Calculated properties

gallium mononitride (GaN), complex of a N interstitial and Fe incorporated on the Ga sublattice, charge +1, spin 5/2, about C1 symmetry, nucleus: Ga with 4 N at 1.93 to 1.96 Å, 3.17 Å from the atom with the most spin by DD-PBE0 on HSE06 geometries (remark: a state with opposed spins is lower; not HSE06's ground state) -> ⁶⁹Ga nuclear quadrupole coupling eQV_zz/h 4.67 MHz, spin density integrated over the atom's Voronoi cell 0.008 electrons
beta-gallium sesquioxide (space group C2/m), complex of Li incorporated on the Ga sublattice and C incorporated on the O sublattice, charge +1, spin 1/2, on the Ga site with 6 O at a mean 2.00 Å and the O site with 4 Ga at a mean 2.01 Å, about Cs symmetry, nucleus: Ga with 3 O at 1.83 to 1.84 Å and 1 C at 2.01 Å, 2.01 Å from the atom with the most spin by r2SCAN on HSE06 geometries (remark: this charge is never the stable one) -> ⁶⁹Ga nuclear quadrupole coupling eQV_zz/h -22.7 MHz, spin density integrated over the atom's Voronoi cell 0.033 electrons